Computed values

formula & symmetry & system & functional & remark & result \\
\hline
ZrAuGa2 & P4/mmm & - & DFT-PBEsol & - & volume per atom 17.1 Å^3/atom \\
Pb3HgTe4 & P4/mmm & - & GFN1-xTB (tight binding) & - & arithmetic mean of the Voigt and Reuss shear moduli 43.83 GPa; Hill Young's modulus EH 112.7 GPa; C11 149.7 GPa; C12 119.0 GPa; C13 -1.56 GPa; C33 258.4 GPa \\
ReCr5 & P2/m & - & DFT-r2SCAN & doubtful & electronic density of states near the Fermi level (within about 0.4 eV) 0.554 states/eV per atom; spin polarisation in the vicinity of the Fermi level 27.04 %; largest normal-mode wavenumber at the simulation cell's Brillouin-zone center 314.2 cm⁻¹; maximum local spin moment 2.373 μB \\
Cd3PCl3 & Pm & - & BEEF-vdW & - & formation energy from the elements -0.82 eV/atom \\
TiRh2NiB & P4/mmm & - & DFT-r2SCAN & - & electronic density of states near the Fermi level (within about 0.2 eV) 0.818 states/eV per atom; spin polarisation in the vicinity of the Fermi level 79.91 %; maximum local spin moment 0.714 μB; unscreened plasma energy averaged over polarisation directions 2.924 eV; ab-plane unscreened plasma frequency 2.976 eV; intraband plasma energy for polarisation parallel to the c axis 2.819 eV \\
ScMo5 & C2/m & +1.5% (001) biaxial strain, out-of-plane dimension fixed & SevenNet-0 (machine-learned potential) & - & strain energy per atom 9.064 meV atom⁻¹; mean in-plane normal stress in the tension-positive convention 5.509 GPa \\
Cu3Ni3Sn2 & Fmmm & - & PET-OMat-S (machine-learned potential) & - & volume per atom 13.6 Å^3/atom \\
Rh3P2 & P-4m2 & - & BEEF-vdW & - & electronic density of states near the Fermi level (within about 0.2 eV) 0.523 states/eV per atom \\